We ran HSE06 with spin–orbit coupling on CB electrons in T2-Al2C2Mg in P-3m1 and found that its Seebeck coefficient at 900 K (doping 1e+18 per cm³) is -671 μV/K, its Seebeck coefficient at 900 K (doping 1e+19 per cm³) is -473 μV/K, its Seebeck coefficient at 900 K (doping 1e+20 per cm³) is -279 μV/K and its Seebeck coefficient at 900 K (doping 1e+21 per cm³) is -112 μV/K.
When free holes in Ag2SrTe2 in P-3m1 is calculated with HSE06 with spin–orbit coupling, the Seebeck coefficient at 900 K (doping 1e+18 per cm³) is 598 μV/K, the Seebeck coefficient at 900 K (doping 1e+19 per cm³) is 402 μV/K, the Seebeck coefficient at 900 K (doping 1e+20 per cm³) is 219 μV/K and the Seebeck coefficient at 900 K (doping 1e+21 per cm³) is 79 μV/K.
We ran r²SCAN with spin–orbit coupling on CB electrons in AgAs3Sn2 in Cc (remark: The undoped crystal's own electrons and holes change the coefficient by 10 μV/K or more up to 10¹⁹ per cm³ at 300 K, up to 10²⁰ at 600 K and up to 10²⁰ at 900 K, and the second set's often at heavier doping and lower temperature too. Those values, of which some even have their sign reversed, hang on the overlap, and on giving electrons and holes the same relaxation time. r2SCAN can close a real gap. HSE06 gives these bands a gap of 0.04 eV) and found that its Seebeck coefficient at 900 K (doping 1e+18 per cm³) is -52 μV/K, its Seebeck coefficient at 900 K (doping 1e+19 per cm³) is -62 μV/K, its Seebeck coefficient at 900 K (doping 1e+20 per cm³) is -121 μV/K and its Seebeck coefficient at 900 K (doping 1e+21 per cm³) is -72 μV/K.
When free holes in ErKS2 in R-3m is calculated with r²SCAN with spin–orbit coupling, the Seebeck coefficient at 900 K (doping 1e+18 per cm³) is 703 μV/K, the Seebeck coefficient at 900 K (doping 1e+19 per cm³) is 505 μV/K, the Seebeck coefficient at 900 K (doping 1e+20 per cm³) is 312 μV/K and the Seebeck coefficient at 900 K (doping 1e+21 per cm³) is 149 μV/K.
When free holes in N7Si4SrY in P63mc is calculated with HSE06 with spin–orbit coupling, the Seebeck coefficient at 900 K (doping 1e+18 per cm³) is 775 μV/K, the Seebeck coefficient at 900 K (doping 1e+19 per cm³) is 577 μV/K, the Seebeck coefficient at 900 K (doping 1e+20 per cm³) is 378 μV/K and the Seebeck coefficient at 900 K (doping 1e+21 per cm³) is 180 μV/K.
When electrons in SrHf(BO3)2 in R-3 is calculated with r²SCAN with spin–orbit coupling, the Seebeck coefficient at 900 K (doping 1e+18 per cm³) is -790 μV/K, the Seebeck coefficient at 900 K (doping 1e+19 per cm³) is -592 μV/K, the Seebeck coefficient at 900 K (doping 1e+20 per cm³) is -394 μV/K and the Seebeck coefficient at 900 K (doping 1e+21 per cm³) is -198 μV/K.
We ran r²SCAN with spin–orbit coupling on CB electrons in AgBi2InS5 in Cmc21 (remark: The undoped crystal's own electrons and holes change the coefficient by 10 μV/K or more up to 10¹⁸ per cm³ at 900 K, and the second set's often at heavier doping and lower temperature too. Those values hang on the gap, and on giving electrons and holes the same relaxation time. r2SCAN usually makes a gap too narrow. HSE06 gives these bands a gap of 1.51 eV) and found that its Seebeck coefficient at 900 K (doping 1e+18 per cm³) is -491 μV/K, its Seebeck coefficient at 900 K (doping 1e+19 per cm³) is -457 μV/K, its Seebeck coefficient at 900 K (doping 1e+20 per cm³) is -268 μV/K and its Seebeck coefficient at 900 K (doping 1e+21 per cm³) is -107 μV/K.
When holes in ScSbS3 in P21/m is calculated with HSE06 with spin–orbit coupling, the Seebeck coefficient at 900 K (doping 1e+18 per cm³) is 580 μV/K, the Seebeck coefficient at 900 K (doping 1e+19 per cm³) is 384 μV/K, the Seebeck coefficient at 900 K (doping 1e+20 per cm³) is 195 μV/K and the Seebeck coefficient at 900 K (doping 1e+21 per cm³) is 54 μV/K.
We ran HSE06 with spin–orbit coupling on holes in CsMgI3 in P63/mmc and found that its Seebeck coefficient at 900 K (doping 1e+18 per cm³) is 775 μV/K, its Seebeck coefficient at 900 K (doping 1e+19 per cm³) is 577 μV/K, its Seebeck coefficient at 900 K (doping 1e+20 per cm³) is 380 μV/K and its Seebeck coefficient at 900 K (doping 1e+21 per cm³) is 192 μV/K.
When free holes in chalcopyrite magnesium silicon arsenide in I-42d is calculated with r²SCAN with spin–orbit coupling, the Seebeck coefficient at 900 K (doping 1e+18 per cm³) is 685 μV/K, the Seebeck coefficient at 900 K (doping 1e+19 per cm³) is 489 μV/K, the Seebeck coefficient at 900 K (doping 1e+20 per cm³) is 304 μV/K and the Seebeck coefficient at 900 K (doping 1e+21 per cm³) is 151 μV/K.
We ran r²SCAN with spin–orbit coupling on free holes in defect chalcopyrite mercury indium selenide (remark: The undoped crystal's own electrons and holes change the coefficient by 10 μV/K or more up to 10¹⁸ per cm³ at 900 K, and the second set's often at heavier doping and lower temperature too. Those values hang on the gap, and on giving electrons and holes the same relaxation time. r2SCAN usually makes a gap too narrow. HSE06 gives these bands a gap of 1.33 eV) and found that its Seebeck coefficient at 900 K (doping 1e+18 per cm³) is 630 μV/K, its Seebeck coefficient at 900 K (doping 1e+19 per cm³) is 496 μV/K, its Seebeck coefficient at 900 K (doping 1e+20 per cm³) is 306 μV/K and its Seebeck coefficient at 900 K (doping 1e+21 per cm³) is 143 μV/K.
When free holes in Ba2O6PrSb in Fm-3m is calculated with r²SCAN with spin–orbit coupling, the Seebeck coefficient at 900 K (doping 1e+18 per cm³) is 863 μV/K, the Seebeck coefficient at 900 K (doping 1e+19 per cm³) is 665 μV/K, the Seebeck coefficient at 900 K (doping 1e+20 per cm³) is 467 μV/K and the Seebeck coefficient at 900 K (doping 1e+21 per cm³) is 268 μV/K.